Crystal, Space group, Case, Theory, Remark, ΔE relative to the C2 ordered structure (33% unlike pairs) [meV per atom]
Se5Te, #5, C2 order with 17% unlike pairs, MS2, doubtful: it includes the strain energy of another functional's geometry, 2.530